First-principles data

copper(II) hexafluorozirconate (CuZrF6) (I4/m, no. 87) / SevenNet-0 (machine-learned potential) (remark: doubtful: it includes the strain energy of another functional's geometry) / energy relative to the P-3 phase: -88.32 meV per atom